## Mg2Cd3STe4 in Cm
PET-MAD-S 1.6 (machine-learned potential) results
shear modulus (VRH average): 13.38 GPa
VRH-averaged elastic modulus E: 36.10 GPa
Poisson's ratio (Voigt–Reuss–Hill average): 0.349
aggregate compressional wave velocity VP: 3.473 km s⁻¹
polycrystalline shear wave velocity: 1.671 km s⁻¹
ΘD (elastic): 175.8 K

## VAg₃O₄ in C2/c, biaxially strained by +1.5% in the (001) plane
PBEsol results
average electron effective mass: 1.34 m_e

## In2Al2S5O in C2, +2% uniaxial strain along [100], other dimensions held
PBEsol results
hole conductivity effective mass (directional harmonic mean): 1.075 m_e
strain energy per atom: 3.092 meV/atom
tension-positive uniaxial stress: 2.719 GPa

## Na2Mg2CS in P4mm
PBEsol results
ΘD (elastic): 424.3 K